Calculated properties

| Formula | Symmetry | System | Method | Remark | Result | measured |
|---|---|---|---|---|---|---|
| In6P2SbAs3 | #6 | - | AM05 | doubtful: it includes the strain energy of another functional's geometry | formation enthalpy -0.19 eV atom⁻¹ | - |
| CaPbZrTiO6 | Pm | - | MACE-MPA-0 (machine-learned potential) | doubtful: it relaxed to a cell whose proportions differ from the given one's by over 8% | mean atomic volume 14.7 A^3/atom | - |
| SnSi2Ge3 | #44 | (010)-oriented surface, 6.1 Å film, hydrogen-capped | DFT-PBE | - | ionization potential 4.04 eV | - |
| zinc-blende InP | F-43m | - | DFT-HSE06 | - | calculated band-gap energy 1.05 eV | band gap 1.35 eV (cubic (-43m)) |